DFT results

Task: estimate the GGA-PBEsol result for LaSc2InN (P4/mmm).
Answer: density of states within about 0.2 eV of the Fermi level 0.535 states/eV per atom, shear modulus (Hill average) 57.77 GPa, Young's modulus (Hill average) 143.5 GPa, elastic constant C11 164.0 GPa, elastic constant C12 80.59 GPa and elastic constant C13 36.62 GPa

Task: estimate the r2SCAN+SOC result for Hf4RhAg (P4/mmm).
Answer: volume 19.5 Å³ per atom

Q: What does WC give for Ca3Al4Zn2 (P-62m) (remark: doubtful)?
A: The density of states within about 0.2 eV of the Fermi level is 0.473 states/eV per atom.

Q: What does r²SCAN give for Cs2HgGeSe4 (I-4)?
A: The calculated band gap is 1.43 eV.

Q: What does GGA-PBEsol give for W$_{2}$Al$_{2}$S$_{5}$O$_{3}$ (P1)?
A: The bulk modulus is 115 GPa.

Task: estimate the PET-OMat-S (machine-learned potential) result for Sr$_{3}$MgIn$_{2}$ (P4/mmm).
Answer: bulk modulus 26 GPa

Task: estimate the HSE06 result for HfZr3Pd2 (P4mm).
Answer: bulk modulus 132 GPa

Q: What does SevenNet-0+D3(BJ) (machine-learned potential) give for CaAgSb (P6$_{3}$mc)?
A: The shear modulus (Hill average) is 19.43 GPa, the Young's modulus (Hill average) is 52.06 GPa, the elastic constant C11 is 90.76 GPa, the elastic constant C12 is 62.43 GPa, the elastic constant C13 is 36.41 GPa and the elastic constant C33 is 60.32 GPa.

Q: What does GGA-PBEsol give for Zn$_{2}$Ga$_{3}$AlO$_{8}$ (R$\bar{3}$m) (+3% biaxial strain parallel to (0001), zero out-of-plane strain)?
A: The mean in-plane stress, positive in tension is 12.08 GPa.

Q: What does HSE06 give for YLaAl$_{4}$ (F$\bar{4}$3m) (same cell size and shape as YScAl$_{4}$)?
A: The density of states within about 0.2 eV of the Fermi level is 0.549 states/eV per atom.

Task: estimate the r2SCAN+D3(BJ) result for Hf$_{2}$SnS$_{4}$Se$_{2}$ (P$\bar{3}$m1) (+3.6% shear deformation between [0001] and [1$\bar{1}$00]).
Answer: lowest optical phonon at the zone centre (negative if imaginary) 12.91 cm⁻¹

Task: estimate the r²SCAN result for GeNb$_{3}$C$_{3}$Sn (Amm2).
Answer: lowest optical phonon at the zone centre (negative if imaginary) 76.34 cm⁻¹